Computed values

Formula, Symmetry, System, Method, Remark, Formation energy with Fermi level in mid gap [eV]
Sr6Y2Al4O15, C2, "Sr vacancy, site 4c at 0.16 0.56 0.97, in the growth that favours it most", r2SCAN with HSE06 band edges, further charges may be stable, 0.34
MgHgO2, R-3m, "Mg vacancy, in equilibrium with the phases into which the crystal would decompose", r2SCAN with HSE06 band edges, further charges may be stable, 4.50